Calculated properties

HfZr2Rh3 (Immm) by r²SCAN+SOC → average DOS within approximately ±0.2 eV of the Fermi level 0.430 states/eV per atom
cobalt molybdenum arsenide (CoMoAs$_{2}$) (P6$_{3}$/mmc), (10$\bar{1}$0) face, 5.9 Å thick film by DFT-PBEsol → average DOS within approximately ±0.2 eV of the Fermi level 0.908 states/eV per atom
scandium zirconium phosphide (ScZrP$_{2}$) (R$\bar{3}$m), (11$\bar{2}$0) face, 7.4 Å thick film by r²SCAN+SOC (remark: doubtful) → average DOS within approximately ±0.2 eV of the Fermi level 0.476 states/eV per atom
Co-Ni-Cu compound CoNiCu$_{4}$ (P3m1) by DFT-PBEsol → average DOS within approximately ±0.2 eV of the Fermi level 0.716 states/eV per atom, spin polarisation near the Fermi level -53.72 %, Voigt–Reuss–Hill shear modulus 74.30 GPa, aggregate Young's modulus Y (VRH) 197.0 GPa, C11 320.8 GPa, C12 139.7 GPa
Ca-Y-Ag-Al compound CaYAgAl (F$\bar{4}$3m) by EV93 → average DOS within approximately ±0.2 eV of the Fermi level 0.546 states/eV per atom, ⟨v$_{F}$⟩ 5.297 10⁵ m/s
iron rhodium selenide (FeRhSe$_{2}$) (P$\bar{4}$m2), 2D form, 3 layers thick by r²SCAN+D3(BJ) → average DOS within approximately ±0.2 eV of the Fermi level 0.412 states/eV per atom
Y-Ag-Al compound Y$_{4}$AgAl$_{3}$ (P4/mmm) by DFT-HSE06 → average DOS within approximately ±0.2 eV of the Fermi level 0.432 states/eV per atom
lanthanum iron aluminum carbide (La$_{2}$Fe$_{2}$Al$_{2}$C) (C2/m) by BEEF-vdW → average DOS within approximately ±0.2 eV of the Fermi level 0.687 states/eV per atom
Pd-Ga compound PdGa$_{3}$ (Cmcm), (1 0 0) face, 6.8 Å thick film by optB88-vdW (remark: doubtful) → average DOS within approximately ±0.2 eV of the Fermi level 0.292 states/eV per atom
Ti-Ga compound TiGa (I4$_{1}$/amd) by DFT-r2SCAN → average DOS within approximately ±0.2 eV of the Fermi level 0.688 states/eV per atom
Mg-Co-Ga compound Mg$_{2}$Co$_{3}$Ga (P6$_{3}$/mmc), (10$\bar{1}$0) face, 4.2 Å thick film by DFT-HSE06 → average DOS within approximately ±0.2 eV of the Fermi level 0.264 states/eV per atom, spin polarisation near the Fermi level 40.25 %, maximum local spin moment 1.967 μB
scandium sulfide (Sc$_{6}$S$_{5}$) (C2/m), (1 1 0) face, 10.3 Å thick film by DFT-r2SCAN → average DOS within approximately ±0.2 eV of the Fermi level 0.625 states/eV per atom